Simulation summary

* VCo$_3$Se$_2$S$_2$ [Cmm2]: r2SCAN shifted to the HSE06 gap refractive index at 589 nm (along a) 4.18, refractive index at 589 nm (along b) 4.00, refractive index at 589 nm (along c) 4.30